First-principles data

## In₇Au₂Ba₃ (C2/m)
BEEF-vdW results
electronic density of states near the Fermi level (within about 0.4 eV): 0.478 states/eV per atom

## AgNbTaF₁₂ (P1)
rev-vdW-DF2 results
electronic density of states near the Fermi level (within about 0.4 eV): 0.212 states/eV per atom
ΔH_mix relative to Ta₂AgF₁₂ (P-1) and Nb₂AgF₁₂ (P-1): -0.070 meV per atom

## AgLa₂Si₃ (P-6m2)
HISS results
electronic density of states near the Fermi level (within about 0.4 eV): 0.376 states/eV per atom

## NbVO₄ (P2/c)
DFT-PBEsol results
remark: without LO-TO splitting
maximum zone-center phonon frequency (no LO-TO splitting): 675 cm-1

## HPN2 (P212121)
DFT (LDA) results
theoretical widest band gap in the vicinity of the Fermi level: 4.908 eV
theoretical gap between the highest occupied and lowest unoccupied levels: 4.908 eV

## CeNiGa (P-62m)
DFT-HSE06 results
electronic density of states near the Fermi level (within about 0.4 eV): 0.530 states/eV per atom

## Pt7NiSi8 (Pm), Au substituting for Pt (site 7 of 7), 1 in 14
vdW-DF-C09 results
remark: doubtful: it includes the strain energy of another functional's geometry
ΔE_sub: 1.81 eV

## Rb2TcCl2I4 (C2/m)
DFT-r2SCAN results
enthalpy of formation: -1.12 eV/atom

## barium orthotitanate (P2₁/c), Ga_Ti, 1 in 4
PBEsol+U results
theoretical widest band gap in the vicinity of the Fermi level: 3.539 eV
theoretical gap between the highest occupied and lowest unoccupied levels: 0.381 eV

## La2Rh2Zn (C2/c)
PET-OMAD-S (machine-learned potential) results
remark: without LO-TO splitting
maximum zone-center phonon frequency (no LO-TO splitting): 213 cm-1

## BaSrMnO4 (I4mm)
DD-RSH-CAM results
theoretical widest band gap in the vicinity of the Fermi level: 2.880 eV
theoretical gap between the highest occupied and lowest unoccupied levels: 2.880 eV
max. atomic spin moment ms: 3.024 μ_B

## Pt₃Co₄ (I4/mmm), (100) surface plane, 5.3 Å film
DFT-PBEsol results
theoretical E_gap: 0.00 eV

## Zn₄FeZr₅ (P4/mmm), (110) surface plane, 9.2 Å film
DFT-PBEsol results
E_vac − EF: 4.07 eV

## RhSrO₆I (P312), Rhᵢ⁰, 27-atom cell, from the pure elements
DFT-HSE06 results
remark: doubtful: it includes the strain energy of another functional's geometry
E_form: 3.96 eV

## AgAu₅ (P-62m), (10-10) surface plane, 8.6 Å film
DFT-r2SCAN results
mean nearest-neighbour distance: 2.768 Å
geometric slab thickness excluding atomic radii: 6.970 Å
shortest interatomic distance: 2.726 Å

## Al₂InP₂As, (100) thin film, about 8 Å thick (on the ordered crystal's own axes), with N for the outermost As
sX-LDA results
VBM depth below vacuum: 5.62 eV

## Al₂Y₆N (Fm-3m), Va_Al⁰, 36-atom cell
HISS results
electronic density of states near the Fermi level (within about 0.4 eV): 0.714 states/eV per atom

## GaCu₃Sr₄ (Pmm2), Va_Sr⁰ (next to 7 Cu and 6 Sr), 32-atom cell
DFT-PBEsol results
electronic density of states near the Fermi level (within about 0.4 eV): 0.655 states/eV per atom

## NiSc₂As (Amm2), (010) surface plane, 5.5 Å film
DFT-HSE06 results
theoretical E_gap: 0.00 eV

## Rh4CuZn3 (I4/mmm), neutral Rh-on-Zn antisite (site 2 of 2), 32-atom cell
BEEF-vdW results
electronic density of states near the Fermi level (within about 0.4 eV): 1.075 states/eV per atom

## Ta3W3Mo2 (Amm2), Bi substituting for Ta (next to 2 Mo, 2 Ta and 4 W), 1 in 12
r2SCAN+SOC results
remark: doubtful: it includes the strain energy of another functional's geometry
ΔE_sub: 3.38 eV

## ordered Sn₀.₂₅Ge₀.₇₅ (R3m), Ge_Sn⁰ (site 1 of 2), 32-atom cell, Ge-rich
DFT-r2SCAN results
E_form: 0.14 eV

## AgCo (P3m1)
DFT-r2SCAN results
cell parameter a: 2.711 Å
unit-cell parameter c: 8.900 Å
crystallographic density Dx: 9.781 g/cm3
mean nearest-neighbour distance: 2.543 Å
shortest interatomic distance: 2.376 Å

## Ca₈Sr₄Ba (C2/m)
DFT-r2SCAN results
electronic density of states near the Fermi level (within about 0.4 eV): 1.169 states/eV per atom
GH: 6.82 GPa
modulus of elasticity (Hill average): 17.68 GPa
Hill-averaged Poisson ratio: 0.296
longitudinal wave speed cL in a polycrystal: 3.335 km s⁻¹
shear sound speed (polycrystalline): 1.794 km s⁻¹